Relaxed structures from a DFT study of As on N's site at the threading edge (a-type) dislocation in GaN (P63mc)

They can include metastable forms and reference structures, such as a clean host or a free molecule. Learned potentials proposed many of the starting structures, and made any amorphous part.

The defect in the dipole's cell (AsGa340N339, charge -1, net moment 1 μB), relaxed in r2SCAN:
680
Lattice="27.1075 0 -0.0001 1.6682 27.6389 -0.0003 0 0 10.3674" pbc="T T T"
Ga 26.217 0.36 0
Ga 24.968 22.551 0.002
Ga 22.775 25.027 0.006
Ga 19.301 25.22 0.007
Ga 21.344 19.367 0.088
Ga 20.564 22.481 0.134
N 18.034 8.437 1.944
N 21.161 8.372 1.944
N 24.296 8.399 1.944
N 27.409 8.521 1.944
N 14.946 8.587 1.943
N 3.337 8.745 1.936
N 11.932 8.803 1.933
N 6.161 9.152 1.889
N 9.118 9.19 1.884
N 19.644 11.186 1.935
N 22.708 11.154 1.934
N 25.762 11.247 1.935
N 16.614 11.338 1.937
N 1.656 11.466 1.935
N 13.624 11.548 1.935
N 4.588 11.78 1.921
N 10.692 11.826 1.92
N 7.635 11.924 1.916
N 21.184 13.923 1.922
N 24.218 13.961 1.924
N 18.182 14.082 1.928
N 27.2 14.19 1.929
N 15.204 14.306 1.934
N 3.058 14.466 1.931
N 12.228 14.527 1.932
N 6.099 14.628 1.93
N 9.181 14.646 1.93
N 22.706 16.639 1.906
N 19.724 16.793 1.909
N 25.659 16.891 1.912
N 16.773 17.063 1.931
N 1.516 17.177 1.933
N 4.556 17.347 1.936
N 13.777 17.258 1.935
N 7.641 17.413 1.937
N 10.729 17.382 1.937
N 21.293 19.497 1.92
N 24.093 19.532 1.895
N 18.408 19.807 1.917
N 27.002 19.879 1.93
N 15.399 19.986 1.935
N 2.953 20.055 1.937
N 6.067 20.149 1.942
N 12.322 20.111 1.941
N 9.202 20.168 1.943
N 24.968 22.473 1.945
N 17.3 22.618 1.942
N 28.232 22.686 1.937
N 4.373 22.826 1.948
N 14.069 22.787 1.948
N 19.443 0.149 1.966
N 22.795 0.147 1.968
N 16.044 0.315 1.964
N 26.214 0.318 1.963
N 2.517 0.505 1.962
N 12.655 0.503 1.962
N 5.913 0.674 1.967
N 9.271 0.676 1.967
N 17.817 2.919 1.961
N 21.13 2.866 1.96
N 24.45 2.909 1.961
N 0.723 3.056 1.961
N 14.456 3.073 1.961
N 4.141 3.253 1.966
N 11.054 3.273 1.966
N 7.6 3.454 1.979
N 19.518 5.62 1.954
N 22.77 5.608 1.954
N 16.255 5.711 1.956
N 26.045 5.678 1.956
N 2.267 5.838 1.961
N 12.943 5.881 1.96
N 5.685 6.112 1.972
N 9.532 6.156 1.971
N 20.486 22.465 1.987
N 7.612 22.895 1.95
N 10.842 22.881 1.95
N 22.779 24.981 1.979
N 19.28 25.212 1.97
N 26.283 25.216 1.962
N 2.58 25.414 1.957
N 15.898 25.384 1.959
N 12.556 25.549 1.958
N 5.934 25.563 1.958
N 9.248 25.614 1.959
Ga 19.465 1.999 2.59
Ga 22.791 2 2.59
Ga 16.103 2.147 2.591
Ga 26.169 2.151 2.592
Ga 2.468 2.339 2.594
Ga 12.716 2.34 2.592
Ga 5.899 2.527 2.597
Ga 9.3 2.532 2.596
Ga 21.14 4.708 2.589
Ga 24.419 4.75 2.589
Ga 17.866 4.761 2.589
Ga 0.637 4.887 2.591
Ga 14.557 4.906 2.589
Ga 4.03 5.083 2.596
Ga 11.176 5.109 2.594
Ga 7.593 5.315 2.633
Ga 22.737 7.448 2.59
Ga 16.439 7.549 2.59
Ga 19.578 7.46 2.589
Ga 25.893 7.515 2.59
Ga 1.907 7.659 2.593
Ga 13.345 7.702 2.591
Ga 4.933 7.873 2.593
Ga 10.343 7.911 2.59
Ga 21.168 10.207 2.588
Ga 24.261 10.234 2.589
Ga 18.087 10.276 2.589
Ga 15.051 10.43 2.588
Ga 27.328 10.359 2.59
Ga 3.227 10.583 2.587
Ga 12.06 10.642 2.585
Ga 6.145 10.945 2.586
Ga 9.143 10.975 2.585
Ga 19.644 13.015 2.583
Ga 22.709 12.979 2.583
Ga 25.767 13.076 2.586
Ga 16.632 13.178 2.584
Ga 1.654 13.306 2.585
Ga 13.649 13.392 2.584
Ga 4.618 13.593 2.588
Ga 10.677 13.635 2.587
Ga 7.644 13.721 2.587
Ga 21.175 15.74 2.571
Ga 24.24 15.775 2.581
Ga 18.184 15.917 2.578
Ga 27.216 16.022 2.583
Ga 15.219 16.152 2.583
Ga 3.079 16.294 2.587
Ga 6.113 16.446 2.589
Ga 12.223 16.353 2.587
Ga 9.178 16.464 2.589
Ga 22.664 18.443 2.566
Ga 19.787 18.637 2.556
Ga 25.642 18.698 2.593
Ga 16.857 18.911 2.577
Ga 1.475 19.012 2.587
Ga 13.831 19.094 2.585
Ga 4.532 19.176 2.588
Ga 7.638 19.241 2.588
Ga 10.75 19.211 2.587
Ga 18.894 21.605 2.566
Ga 26.707 21.688 2.595
Ga 15.647 21.812 2.576
Ga 2.788 21.88 2.584
Ga 12.433 21.941 2.583
Ga 6.009 21.979 2.585
Ga 9.224 22 2.586
Ga 20.942 24.176 2.604
Ga 24.603 24.284 2.603
Ga 17.546 24.436 2.574
Ga 28.038 24.502 2.589
Ga 14.191 24.617 2.583
Ga 4.29 24.655 2.586
Ga 7.6 24.73 2.587
Ga 10.888 24.717 2.586
Ga 22.778 26.864 2.589
Ga 19.372 27.025 2.593
Ga 26.21 27.048 2.593
Ga 2.519 27.242 2.591
Ga 15.979 27.215 2.588
Ga 5.912 27.403 2.59
Ga 12.599 27.39 2.589
Ga 9.259 27.458 2.59
Ga 7.65 8.439 2.715
Ga 23.736 21.209 2.688
N 21.14 4.723 4.547
N 17.868 4.775 4.548
N 24.419 4.77 4.547
N 0.633 4.913 4.549
N 14.565 4.921 4.549
N 22.736 7.449 4.537
N 16.448 7.543 4.535
N 19.58 7.459 4.537
N 25.887 7.516 4.535
N 1.891 7.653 4.531
N 13.368 7.687 4.53
N 4.903 7.85 4.522
N 10.382 7.882 4.518
N 7.655 8.147 4.509
N 21.167 10.197 4.53
N 24.265 10.224 4.53
N 18.082 10.26 4.53
N 27.336 10.345 4.529
N 15.046 10.409 4.53
N 3.238 10.564 4.526
N 12.053 10.62 4.525
N 6.162 10.901 4.504
N 9.131 10.933 4.501
N 19.636 12.995 4.52
N 22.713 12.965 4.52
N 25.78 13.062 4.523
N 16.618 13.154 4.525
N 1.673 13.284 4.526
N 13.633 13.366 4.527
N 4.637 13.567 4.52
N 10.662 13.611 4.519
N 7.647 13.699 4.516
N 21.169 15.714 4.5
N 24.247 15.766 4.509
N 18.171 15.89 4.517
N 27.228 16.005 4.523
N 15.204 16.124 4.526
N 3.094 16.272 4.526
N 12.21 16.333 4.527
N 6.12 16.43 4.526
N 9.175 16.448 4.526
N 22.684 18.433 4.472
N 19.746 18.585 4.486
N 25.626 18.697 4.514
N 16.84 18.878 4.522
N 1.474 18.995 4.528
N 13.823 19.077 4.532
N 4.535 19.165 4.533
N 7.639 19.233 4.534
N 10.746 19.201 4.534
N 23.563 21.309 4.524
N 18.829 21.585 4.535
N 26.68 21.693 4.535
N 15.642 21.809 4.543
N 2.787 21.884 4.542
N 12.433 21.943 4.543
N 6.01 21.984 4.542
N 9.224 22.003 4.542
N 17.544 24.462 4.549
N 14.19 24.636 4.549
N 4.292 24.677 4.549
N 7.602 24.747 4.549
N 10.888 24.732 4.549
N 19.463 2.02 4.555
N 22.795 2.027 4.555
N 16.107 2.164 4.555
N 26.172 2.187 4.552
N 2.471 2.375 4.556
N 12.716 2.369 4.557
N 5.902 2.552 4.566
N 9.298 2.554 4.566
N 4.027 5.112 4.558
N 11.182 5.132 4.558
N 7.598 5.326 4.591
N 20.993 24.172 4.574
N 24.605 24.319 4.554
N 28.037 24.527 4.552
N 22.782 26.892 4.564
N 19.385 27.028 4.563
N 26.215 27.089 4.555
N 15.978 27.244 4.554
N 2.522 27.279 4.553
N 5.916 27.431 4.555
N 12.597 27.415 4.555
N 9.26 27.48 4.556
Ga 21.272 19.529 5.114
Ga 20.61 22.292 5.129
Ga 19.445 0.161 5.183
Ga 22.797 0.17 5.181
Ga 16.059 0.318 5.183
Ga 26.212 0.35 5.183
Ga 2.516 0.537 5.183
Ga 12.66 0.526 5.181
Ga 5.913 0.694 5.182
Ga 9.274 0.693 5.182
Ga 17.818 2.934 5.179
Ga 21.129 2.88 5.18
Ga 24.45 2.931 5.18
Ga 0.721 3.086 5.181
Ga 14.463 3.089 5.18
Ga 4.14 3.285 5.181
Ga 11.057 3.301 5.179
Ga 7.602 3.462 5.182
Ga 19.52 5.626 5.178
Ga 22.768 5.617 5.178
Ga 16.261 5.716 5.175
Ga 26.04 5.691 5.176
Ga 2.259 5.852 5.173
Ga 12.953 5.886 5.17
Ga 5.686 6.136 5.17
Ga 9.53 6.183 5.167
Ga 18.037 8.43 5.179
Ga 21.161 8.369 5.179
Ga 24.294 8.396 5.179
Ga 27.405 8.513 5.18
Ga 14.953 8.571 5.179
Ga 3.33 8.727 5.18
Ga 11.944 8.779 5.177
Ga 6.196 9.097 5.16
Ga 9.093 9.135 5.156
Ga 22.709 11.148 5.178
Ga 19.64 11.177 5.177
Ga 25.768 11.24 5.179
Ga 16.609 11.322 5.178
Ga 1.665 11.45 5.178
Ga 13.618 11.525 5.176
Ga 4.609 11.753 5.174
Ga 10.676 11.798 5.173
Ga 7.638 11.9 5.172
Ga 21.181 13.918 5.171
Ga 24.221 13.961 5.174
Ga 18.175 14.069 5.174
Ga 27.212 14.178 5.177
Ga 15.193 14.284 5.175
Ga 3.076 14.446 5.177
Ga 12.215 14.505 5.178
Ga 6.107 14.613 5.178
Ga 9.177 14.631 5.178
Ga 22.689 16.662 5.15
Ga 19.731 16.791 5.167
Ga 25.656 16.891 5.183
Ga 16.77 17.041 5.171
Ga 1.522 17.162 5.177
Ga 13.773 17.24 5.179
Ga 4.56 17.335 5.18
Ga 7.642 17.405 5.181
Ga 10.725 17.37 5.181
Ga 24.046 19.571 5.183
Ga 18.426 19.773 5.168
Ga 26.983 19.875 5.178
Ga 2.942 20.049 5.182
Ga 15.412 19.973 5.178
Ga 6.064 20.147 5.182
Ga 12.328 20.104 5.181
Ga 9.203 20.166 5.181
Ga 24.913 22.473 5.228
Ga 17.327 22.629 5.178
Ga 28.209 22.691 5.19
Ga 4.366 22.837 5.181
Ga 14.083 22.793 5.179
Ga 7.612 22.904 5.181
Ga 10.847 22.889 5.18
Ga 22.791 25 5.19
Ga 19.319 25.166 5.183
Ga 26.27 25.244 5.193
Ga 2.573 25.441 5.182
Ga 15.913 25.401 5.178
Ga 5.932 25.584 5.181
Ga 9.25 25.63 5.181
Ga 12.563 25.565 5.18
N 21.326 19.492 7.04
N 22.797 0.154 7.15
N 16.058 0.291 7.147
N 26.22 0.328 7.145
N 2.518 0.507 7.146
N 12.66 0.497 7.146
N 17.818 2.915 7.144
N 21.127 2.866 7.143
N 24.45 2.911 7.144
N 0.725 3.06 7.144
N 14.461 3.064 7.145
N 4.141 3.253 7.149
N 11.056 3.27 7.149
N 19.517 5.619 7.138
N 22.769 5.608 7.138
N 16.255 5.709 7.14
N 26.045 5.68 7.14
N 2.268 5.84 7.144
N 12.945 5.878 7.144
N 18.034 8.437 7.128
N 21.16 8.372 7.128
N 24.296 8.399 7.128
N 27.409 8.523 7.127
N 14.946 8.587 7.127
N 3.336 8.748 7.12
N 11.933 8.802 7.117
N 6.161 9.153 7.073
N 9.118 9.19 7.068
N 19.643 11.184 7.118
N 22.708 11.153 7.118
N 25.762 11.249 7.118
N 16.616 11.341 7.121
N 1.653 11.473 7.119
N 13.625 11.549 7.119
N 4.587 11.782 7.105
N 10.692 11.826 7.103
N 7.636 11.924 7.1
N 21.181 13.917 7.102
N 24.217 13.959 7.105
N 18.187 14.09 7.113
N 27.192 14.207 7.117
N 15.206 14.309 7.118
N 3.057 14.47 7.115
N 12.229 14.528 7.115
N 6.098 14.629 7.114
N 9.182 14.646 7.114
N 22.695 16.606 7.065
N 19.743 16.814 7.1
N 25.633 16.936 7.116
N 16.781 17.068 7.113
N 1.51 17.185 7.116
N 4.553 17.347 7.12
N 13.782 17.26 7.119
N 7.641 17.413 7.121
N 10.731 17.383 7.121
N 23.975 19.636 7.081
N 18.437 19.804 7.106
N 26.981 19.896 7.113
N 15.415 19.986 7.119
N 2.942 20.053 7.124
N 6.064 20.148 7.127
N 12.329 20.11 7.126
N 9.203 20.167 7.127
N 20.76 22.339 7.085
N 24.965 22.505 7.113
N 17.37 22.608 7.137
N 28.219 22.677 7.141
N 4.37 22.823 7.135
N 14.092 22.782 7.135
N 7.614 22.893 7.135
N 10.849 22.88 7.135
N 19.32 25.144 7.148
N 2.582 25.415 7.141
N 15.911 25.373 7.141
N 12.562 25.545 7.142
N 5.934 25.563 7.142
N 9.25 25.612 7.143
N 19.446 0.141 7.151
N 5.914 0.673 7.151
N 9.273 0.674 7.151
N 7.601 3.454 7.163
N 5.685 6.113 7.156
N 9.534 6.155 7.154
N 22.791 24.989 7.166
N 26.295 25.244 7.151
Ga 22.387 21.082 7.459
Ga 22.71 18.374 7.716
Ga 19.807 18.643 7.744
Ga 25.545 18.806 7.741
Ga 18.963 21.588 7.739
Ga 26.581 21.715 7.732
Ga 19.464 1.994 7.773
Ga 22.791 2.003 7.773
Ga 16.109 2.133 7.773
Ga 26.172 2.157 7.775
Ga 2.469 2.34 7.777
Ga 12.719 2.336 7.776
Ga 5.899 2.527 7.78
Ga 9.301 2.531 7.779
Ga 21.139 4.708 7.772
Ga 17.866 4.758 7.772
Ga 24.42 4.752 7.773
Ga 0.639 4.89 7.774
Ga 14.56 4.901 7.772
Ga 4.03 5.084 7.78
Ga 11.177 5.107 7.777
Ga 7.594 5.315 7.816
Ga 22.736 7.448 7.773
Ga 16.439 7.548 7.773
Ga 19.577 7.46 7.773
Ga 25.893 7.517 7.774
Ga 1.908 7.661 7.776
Ga 13.347 7.701 7.774
Ga 4.933 7.874 7.777
Ga 10.344 7.911 7.774
Ga 21.167 10.207 7.771
Ga 24.261 10.234 7.771
Ga 18.086 10.275 7.772
Ga 15.052 10.431 7.772
Ga 27.328 10.36 7.773
Ga 3.225 10.587 7.77
Ga 12.061 10.642 7.769
Ga 6.144 10.947 7.77
Ga 9.143 10.975 7.768
Ga 19.643 13.011 7.766
Ga 22.71 12.978 7.765
Ga 25.767 13.078 7.767
Ga 16.635 13.183 7.768
Ga 1.648 13.316 7.768
Ga 13.651 13.394 7.768
Ga 4.616 13.595 7.771
Ga 10.678 13.636 7.771
Ga 7.644 13.722 7.771
Ga 21.173 15.724 7.758
Ga 24.242 15.771 7.757
Ga 18.193 15.926 7.76
Ga 27.197 16.052 7.763
Ga 15.225 16.155 7.766
Ga 3.072 16.299 7.77
Ga 6.111 16.447 7.772
Ga 12.226 16.355 7.771
Ga 9.179 16.464 7.772
Ga 16.871 18.913 7.766
Ga 1.444 19.024 7.766
Ga 13.84 19.096 7.769
Ga 4.523 19.177 7.77
Ga 7.637 19.241 7.771
Ga 10.753 19.212 7.771
Ga 15.677 21.807 7.762
Ga 2.77 21.879 7.763
Ga 12.445 21.941 7.768
Ga 6.007 21.979 7.769
Ga 9.227 21.999 7.77
Ga 21.007 24.167 7.758
Ga 24.617 24.232 7.762
Ga 17.557 24.432 7.769
Ga 28.029 24.499 7.76
Ga 14.197 24.614 7.768
Ga 4.288 24.653 7.768
Ga 7.601 24.729 7.771
Ga 10.891 24.716 7.77
Ga 22.79 26.866 7.772
Ga 19.389 26.993 7.768
Ga 26.215 27.059 7.772
Ga 2.518 27.243 7.772
Ga 15.984 27.207 7.772
Ga 5.912 27.402 7.773
Ga 12.602 27.388 7.773
Ga 9.26 27.457 7.774
Ga 7.65 8.44 7.899
N 22.702 18.311 9.637
N 19.463 2.028 9.738
N 22.796 2.034 9.738
N 16.103 2.174 9.735
N 26.175 2.194 9.736
N 2.472 2.375 9.74
N 12.715 2.37 9.74
N 5.902 2.552 9.749
N 9.298 2.554 9.749
N 21.14 4.725 9.731
N 17.868 4.777 9.731
N 24.42 4.772 9.731
N 0.635 4.915 9.732
N 14.563 4.924 9.732
N 4.028 5.112 9.742
N 11.181 5.133 9.741
N 22.736 7.449 9.72
N 16.447 7.543 9.718
N 19.579 7.459 9.72
N 25.889 7.516 9.719
N 1.893 7.652 9.714
N 13.367 7.689 9.713
N 4.903 7.85 9.705
N 10.382 7.883 9.702
N 7.656 8.147 9.692
N 21.166 10.195 9.713
N 24.267 10.221 9.713
N 18.079 10.258 9.713
N 27.339 10.341 9.712
N 15.046 10.41 9.713
N 3.24 10.565 9.71
N 12.053 10.621 9.708
N 6.163 10.902 9.688
N 9.131 10.934 9.685
N 19.63 12.987 9.703
N 22.714 12.957 9.703
N 25.789 13.05 9.704
N 16.619 13.158 9.708
N 1.675 13.286 9.708
N 13.635 13.369 9.71
N 4.637 13.569 9.703
N 10.663 13.612 9.703
N 7.647 13.7 9.699
N 21.162 15.689 9.686
N 24.264 15.73 9.687
N 18.175 15.897 9.696
N 27.233 16.008 9.701
N 15.211 16.129 9.71
N 3.093 16.276 9.709
N 12.214 16.334 9.711
N 6.12 16.43 9.709
N 9.176 16.449 9.71
N 19.797 18.609 9.667
N 25.616 18.711 9.679
N 16.872 18.889 9.707
N 1.462 19.002 9.712
N 13.836 19.079 9.715
N 4.531 19.166 9.716
N 7.639 19.233 9.718
N 10.751 19.202 9.718
N 18.929 21.607 9.708
N 26.62 21.698 9.723
N 15.667 21.808 9.722
N 2.772 21.882 9.725
N 12.441 21.943 9.725
N 6.006 21.984 9.726
N 9.226 22.003 9.726
N 20.956 24.273 9.735
N 24.627 24.354 9.747
N 17.546 24.469 9.735
N 28.037 24.532 9.732
N 14.192 24.635 9.732
N 4.291 24.676 9.732
N 7.602 24.746 9.733
N 10.889 24.731 9.732
N 22.788 26.91 9.748
N 19.373 27.061 9.734
N 26.221 27.111 9.739
N 15.976 27.246 9.737
N 2.523 27.28 9.737
N 5.916 27.43 9.739
N 12.597 27.414 9.739
N 9.26 27.479 9.739
N 7.598 5.326 9.775
As 22.773 21.515 9.755
Ga 6.197 9.098 10.344
Ga 9.093 9.135 10.34
Ga 25.658 16.879 10.344
Ga 28.201 22.696 10.349
Ga 19.441 0.172 10.364
Ga 22.798 0.18 10.366
Ga 16.051 0.334 10.366
Ga 2.517 0.538 10.366
Ga 12.659 0.527 10.365
Ga 5.914 0.693 10.366
Ga 9.274 0.693 10.365
Ga 17.816 2.937 10.363
Ga 21.129 2.884 10.363
Ga 24.452 2.934 10.363
Ga 0.723 3.089 10.365
Ga 14.46 3.094 10.362
Ga 4.141 3.285 10.364
Ga 11.057 3.302 10.363
Ga 7.602 3.462 10.365
Ga 19.519 5.627 10.361
Ga 22.768 5.618 10.361
Ga 16.26 5.718 10.359
Ga 26.041 5.691 10.36
Ga 2.261 5.853 10.357
Ga 12.952 5.889 10.354
Ga 5.686 6.136 10.353
Ga 9.53 6.184 10.35
Ga 18.035 8.429 10.363
Ga 21.16 8.368 10.362
Ga 24.295 8.394 10.363
Ga 27.406 8.511 10.364
Ga 14.953 8.572 10.362
Ga 3.331 8.727 10.363
Ga 11.944 8.781 10.361
Ga 22.71 11.141 10.362
Ga 19.638 11.171 10.362
Ga 25.772 11.232 10.363
Ga 16.609 11.324 10.361
Ga 1.666 11.45 10.36
Ga 13.618 11.527 10.36
Ga 4.61 11.754 10.357
Ga 10.676 11.799 10.357
Ga 7.639 11.901 10.356
Ga 21.176 13.899 10.36
Ga 24.23 13.936 10.361
Ga 18.176 14.072 10.357
Ga 27.214 14.177 10.356
Ga 15.195 14.287 10.359
Ga 3.076 14.448 10.36
Ga 12.216 14.507 10.361
Ga 6.108 14.614 10.361
Ga 9.178 14.632 10.361
Ga 22.701 16.579 10.359
Ga 19.736 16.788 10.351
Ga 16.777 17.047 10.358
Ga 1.522 17.165 10.36
Ga 13.776 17.242 10.362
Ga 4.561 17.336 10.363
Ga 7.643 17.405 10.364
Ga 10.727 17.371 10.364
Ga 24.026 19.465 10.355
Ga 18.465 19.79 10.359
Ga 26.972 19.875 10.36
Ga 2.938 20.048 10.363
Ga 15.429 19.973 10.363
Ga 6.063 20.147 10.364
Ga 12.335 20.104 10.364
Ga 9.205 20.165 10.365
Ga 17.357 22.626 10.36
Ga 4.36 22.836 10.361
Ga 14.095 22.791 10.361
Ga 7.611 22.903 10.363
Ga 10.851 22.888 10.363
Ga 26.29 25.277 10.364
Ga 2.575 25.442 10.364
Ga 15.911 25.402 10.366
Ga 5.932 25.583 10.364
Ga 9.25 25.629 10.364
Ga 12.563 25.564 10.364
